At the PET-OMat-S (machine-learned potential) level, SnGe2Si5 [#25] (under biaxial strain of -3.6% in the (100) plane) (remark: without LO-TO splitting) shows a highest optical phonon frequency at Γ of 493 cm⁻¹.

At the HSE12+SOC level, MgPt4AgSb [P4/mmm] shows a V/N of 17.0 Å³/atom.

According to HSEsol, Sn2PtS4Se2 [P3m1] has a calculated band-gap energy of 0.89 eV.

At the DFT (r2SCAN) level, Mg2V2O7 [C2/m] shows a mean Mg–neighbor distance (6 nearest neighbors) of 2.104 Å.

At the hybrid DFT (HSE06) level, Li2RbAs [#166] (with the lattice vectors of RbLi2Sb) shows a calculated direct gap Eg,dir of 1.036 eV.

According to DFT (PBEsol), GaFe2Ti3 [#123] has a V/N of 13.4 Å³/atom.

According to BLYP, InCsBr2 [#166] (under biaxial strain of +1.5% in the (0001) plane) has an E(ε) − E(0) of 1.021 meV per atom and an average in-plane normal stress (+ tensile, − compressive) of 0.230 GPa.

According to r2SCAN+D3(BJ), Ir4P4Te3S [#146] (+3% biaxial strain in (0001), no Poisson relaxation) has an E(ε) − E(0) of 36.14 meV per atom and an average in-plane normal stress (+ tensile, − compressive) of 10.18 GPa.